At the HISS level, the neutral V_{As} defect in rhombohedral Ti₂NAs (space group R3m) (28 atoms per supercell) shows a near-Fermi-level density of states (DOS, window half-width ≈ 0.4 eV) of 0.301 states/eV per atom. At the HISS level, Na substituting for Si in C40 TaSi2 (space group P6422) (16.7% Na) shows a near-Fermi-level density of states (DOS, window half-width ≈ 0.4 eV) of 0.330 states/eV per atom.